DFT results

formula  symmetry  functional  film's extinction coefficient k at 193 nm  film's refractive index n at 193 nm
CaCu3Ti4O12  Im-3  r²SCAN+U with the gap of HSE06, with independent particles  1.52  1.86
CaAl2C2  I4/mmm  r²SCAN with the gap of HSE06, with independent particles  2.33  2.30